Si(111), with one H on each top Si atom, etch step (*Si)3Si• + CH3Cl(g) → (*Si)3SiCl + CH3(g) (the dangling bond taking Cl from CH3Cl), 1.15 nm² cell / r²SCAN+rVV10 / newly formed Si–Cl bond distance in the product state: 2.09 Å